First-principles data

- baddeleyite (zirconia), Pt_Zr center, charge +1, spin 1/2, about C1 symmetry, nucleus: O with 3 Zr at 2.03 to 2.18 Å, 3.01 Å from the atom with the most spin: r²SCAN on HSE06 geometries ¹⁷O quadrupolar coupling constant CQ -0.88 MHz, Voronoi atomic spin population ρ 0.018 electrons
- HZO (HfZrO4) (Pc, monoclinic), F_O-Ga_Hf complex, polar orthorhombic phase, Hf and Zr in alternate (001) planes, charge +1, spin 1/2, on the O site with 2 Hf and 1 Zr at a mean 2.11 Å, about C1 symmetry, nucleus: O with 2 Hf at 2.01 to 2.21 Å and 1 Zr at 2.16 Å, 2.68 Å from the atom with the most spin: r²SCAN on HSE06 geometries (remark: a lower, rearranged state exists) ¹⁷O quadrupolar coupling constant CQ 1.67 MHz, Voronoi atomic spin population ρ 0.065 electrons
- m-hafnium oxide, C_O-La_Hf complex, charge 0, spin 1/2, on the O site with 4 Hf at a mean 2.20 Å, about C1 symmetry, nucleus: O with 1 C at 1.40 Å and 3 Hf at 2.21 to 2.38 Å, 1.4 Å from the atom with the most spin: r²SCAN on HSE06 geometries ¹⁷O quadrupolar coupling constant CQ -7.19 MHz, Voronoi atomic spin population ρ 0.180 electrons
- quartz-type germanium dioxide, N_O-Y_Ge complex, charge 0, spin 1, about C1 symmetry, nucleus: O with 2 Ge at 1.75 Å, 3.17 Å from the atom with the most spin: r²SCAN on HSE06 geometries ¹⁷O quadrupolar coupling constant CQ -7.21 MHz, Voronoi atomic spin population ρ 0.011 electrons